Simulation summary

| crystal | symmetry | functional | V/N [Å³/atom] |
|---|---|---|---|
| LaPd4Al | No. 123 | r²SCAN | 17.2 |